Within SevenNet-l3i5 (machine-learned potential), monoclinic In5GaPSb4As [Cm, No. 8] is found to have a bulk modulus B of 42 GPa.
Within PBE, the Al_Ni defect in orthorhombic FeCo2Ni [Cmmm, No. 65] (doped with 12.5% aluminum) is found to have a mean density of states in a window of roughly ±0.4 eV centred on E_F of 1.097 states/eV per atom, a spin polarisation of the electronic states near the Fermi level of -59.41 %, a total spin moment m_s of the cell of 50.21 μB and a maximum site-projected spin moment of 2.567 μB.
The As_Sb defect in rhombohedral TlSbPF [R3m, No. 160] (substitution level 1/7) was studied in HSE06@PBE, where its computed largest E_g near the Fermi energy equals 1.086 eV and its computed E_gap (HOMO-LUMO) equals 1.086 eV.
CSi3 [P3m1] was studied in PBE, where its mean density of states in a window of roughly ±0.2 eV centred on E_F equals 0.216 states/eV per atom and its mean carrier speed at the Fermi energy equals 4.898 10⁵ m/s.
The neutral Al_Ta defect in cubic double perovskite Sr2AlTaO6 (40-site supercell, all Δμ = 0 relative to the elemental phases) was studied in PET-OMat-S (machine-learned potential), where its formation energy equals 4.5 eV.
The (110) facet of rock-salt MgO (slab thickness = 4.5 Å) was studied in rev-vdW-DF2, where its ionisation energy equals 4.6 eV. As measured, MgO (Fm-3m) has an ionisation energy of 6.7 eV (MIES).
The (100) facet of orthorhombic BiInO3 [Pnma, No. 62] (slab thickness = 9.1 Å) was studied in PBE, where its ionisation energy equals 5.8 eV.
The (0001) facet of rhombohedral Zr2Ta3 [R-3m, No. 166] (slab thickness = 9.8 Å) was studied in PBEsol, where its work function Φ equals 3.1 eV.
Within WC, the (11-20) facet of rhombohedral GaInAsBi [R3m, No. 160] (slab thickness = 6.7 Å) (remark: doubtful: it includes the strain energy of another functional's geometry) is found to have a surface energy per unit area of 0.5 J m-2.
Within PBEsol, cubic Rb4GeS4 [P-43m, No. 215] is found to have a computed largest E_g near the Fermi energy of 2.203 eV and a computed E_gap (HOMO-LUMO) of 2.203 eV.
The neutral Va_Zn defect (site 2 of 4) in monoclinic MgZn2S3 [Cm, No. 8] (36 atoms per supercell) was studied in PBE, where its average outward displacement of the defect's nearest neighbors equals 0.091 angstrom and its maximum change in position of a host atom equals 0.140 angstrom.
The neutral Va_Ta defect (4-fold site) in orthorhombic Ta5Ge3 [Fmmm, No. 69] (32 atoms per supercell) was studied in AM05, where its mean density of states in a window of roughly ±0.4 eV centred on E_F equals 0.384 states/eV per atom.
monoclinic Ge2BiSbSe5 [Cm, No. 8] was studied in mBJ, where its hole effective mass m_h* harmonically averaged over directions equals 0.262 m0.
Within LDA, a (10-11) film of Sb (~11 Å thick) (remark: doubtful: a label or description may not fit the structure that was computed) is found to have a work function Φ of 4.8 eV.
Within PBEsol, rutile VO2 [P42/mnm] is found to have a mean density of states in a window of roughly ±0.2 eV centred on E_F of 0.506 states/eV per atom, a spin polarisation of the electronic states near the Fermi level of 82.94 % and a maximum site-projected spin moment of 1.016 μB.
The (100) facet of tetragonal Na3BiO4 [I-42m, No. 121] (slab thickness = 13.1 Å) was studied in LDA, where its ionisation energy equals 5.8 eV.